When a surface Cu atom (bonded to 9 Cu, and to N of the adsorbate; 0.2 Å above the adsorbate-free surface's top heavy atom) beside intact adsorbed SiMe3(NH2) on bare (111)-oriented copper surface (coverage 1.14 per nm²) is calculated with r2SCAN+rVV10, the d_min(Cu–Cu) is 2.54 Å, the longest Cu–Cu bond is 2.62 Å and the substrate–adsorbate bond distance d(Cu–N) is 2.12 Å.

We ran r2SCAN+rVV10 on a C atom (bonded to 2 H, N and C; C-N 1.49 Å, C-C 1.52 Å; one of 2 alike) of intact adsorbed Zr(NEtMe)4 on clean Si(100)-p(2×2) with buckled dimers (coverage 0.42 per nm²) (remark: partly dissociated, with a bond stretched by over 18%) and found that its shortest C–H bond length is 1.09 Å, its maximum bond distance r_max(C–H) is 1.10 Å and its height h above the top non-H atom of the adsorbate-free slab is 1.4 Å.

When Al on Zr's site next to Sc on Hf's site in HfZrO4 (space group Pc) (polar orthorhombic phase, Hf and Zr in alternate (001) planes, charge -1, spin 1/2, about C1 symmetry, nucleus: Hf with 7 O at 2.02 to 2.28 Å, 3.22 Å from the atom with the most spin) is calculated with r2SCAN on HSE06 geometries (remark: this charge is never the stable one), the site spin magnetisation (Voronoi-cell integration) is -0.003 electrons.

When the reaction Ru(tmm)(CO)3* → Ru(CO)3* + tmm* on Al-terminated RuAl(100) precovered with 3.1 CH3CH(CH2)CH3 per nm² (1.61 nm² cell, tmm: trimethylenemethane) is calculated with r2SCAN+rVV10//rev-vdW-DF2 (remark: the same calculation in rev-vdW-DF2 missed its lab check on clean surfaces' barriers; only an estimate, as no saddle converged), the activation barrier relative to the adsorbed reactant is 3.16 eV and the transition-state energy relative to the gas-phase reactant is 2.07 eV.

We ran rev-vdW-DF2 on Co(CO)4* → Co(CO)3* + CO* on H-precovered (4.4 nm⁻²) Al/Co-terminated CoAl(110) (0.91 nm² cell) (remark: this method missed its lab check on clean surfaces' barriers; it may split as it lands) and found that its activation barrier relative to the adsorbed reactant is 0.05 eV.

We ran DD-r2SCAN on the F–Li complex (F_i–Li_Ga) in wurtzite gallium mononitride (net spin 1 μB at charge -2 and 0 μB at charge -3) (remark: the pair isn't bound at some charges) and found that its configuration-coordinate difference ΔQ between the q = -2 and q = -3 equilibrium geometries is 2.61 amu^½ Å and its max. atomic displacement, -2/-3 is 0.36 Å.

We ran PBEsol (partly with r2SCAN force constants) + T-matrix and Boltzmann transport on Cr on the Sn site (Cr_Sn) in tetragonal rutile tin(IV) oxide (neutral, 2 unpaired electrons, 1e20 defects/cm³, averaged over directions) (remark: the same calculation in r2SCAN missed its lab check; leaves out scattering by the defect's spin or reorientation; sensitive to a small gap between the defect's levels) and found that its decrease in the lattice contribution to the thermal conductivity at 300 K is 17 % and its 300 K thermal resistivity rise due to defects is 5.2 m K/kW.

We ran transition-state theory on HSE06-D3(BJ)//r2SCAN+rVV10 with a CCSD(T) cluster correction on the reaction O-H* + O-B(NMe2)2* → (O)2B(NMe2)* + HNMe2 (later ligand exchange; following O-H* + B(NMe2)3 → O-B(NMe2)2* + HNMe2; the grafted B is bonded to one O of the surface) on SiO2 (amorphous, OH coverage 4.1 nm⁻²) (1.45 nm² cell) (remark: r2SCAN+rVV10 missed its lab check on barriers; one patch of a glass that a learned potential made) and found that its log₁₀(k/s⁻¹) for barrier crossing at 100 °C is 3.6, its log₁₀(k/s⁻¹) for barrier crossing at 200 °C is 5.5, its log₁₀(k/s⁻¹) for barrier crossing at 300 °C is 6.8 and its log₁₀(k/s⁻¹) for barrier crossing at 400 °C is 7.6.

We ran r2SCAN on the N–Ga complex (N_C–Ga_Si) in 4H-carborundum (space group #186) (4H polytype, charge 0, on the Si site with 4 C at 1.89 to 1.90 Å and the C site with 4 Si at 1.88 to 1.90 Å) and found that its q_Bader(Si) averaged over 3 atoms 2.4 Å from the defect center is 2.83 e, its q_Bader(C) averaged over 3 atoms 2.5 Å from the defect center is -2.54 e, its q_Bader(C) averaged over 2 atoms 3.2 Å from the defect center is -2.77 e, its q_Bader(Si) averaged over 2 atoms 3.2 Å from the defect center is 2.78 e, its q_Bader(C) averaged over 3 atoms 3.8 Å from the defect center is -2.78 e and its q_Bader(Si) averaged over 3 atoms 3.9 Å from the defect center is 2.78 e.

We ran r2SCAN on an O atom (bonded to 2 In and 1 Zn; to 2 In and 2 Zn without the defect; 3.07 Å from the defect) at an O vacancy (charge 0; the missing O was bonded to 2 In and 2 Zn; nearest metals In at 1.5 Å, Zn at 1.9 Å, Zn at 2.4 Å, In at 2.5 Å and Zn at 2.9 Å) in amorphous In-Zn-O with In:Zn = 1:2 (remark: not checked against measurements; a learned potential made the glass; includes a lasting rearrangement of the glass; with the core hole its sign may differ) and found that its initial-state O 1s binding energy relative to the average for oxygen in the defect-free film is 0.18 eV and its O 1s binding energy shift without final-state effects, relative to the same atom in the absence of the defect is -0.25 eV.

When an O atom (bonded to 2 Ga and 2 Zn; 2.59 Å from the defect) at an O vacancy (charge +2; the missing O was bonded to 2 Ga and 1 Zn; nearest metals Ga at 1.8 Å, Zn at 2.5 Å, Ga at 2.6 Å, Ga at 2.7 Å and Ga at 3.4 Å) in amorphous Ga-Zn oxide (Ga:Zn = 1:1) is calculated with r2SCAN (remark: such values missed their lab check; a learned potential made the glass; includes a lasting rearrangement of the glass), the C_Q(¹⁷O) is -4.14 MHz and the quadrupolar asymmetry parameter ηQ is 0.48.

We ran PBEsol ΔSCF on r2SCAN+rVV10 geometries on a Cl atom (bonded to Al; accepting an H bond from O; one of 2 alike) of intact adsorbed AlCl3 on surface-hydroxylated m-HfO2(001) (7.6 OH_br/nm²) (coverage 0.95 per nm²) (remark: its lab check passed, but had no case like this; at best metastable, as a reacted form is lower) and found that its Cl 2p3/2 binding energy (referenced to the vacuum level of the adsorbate-free surface, calibrated to one measured line) is 204.26 eV.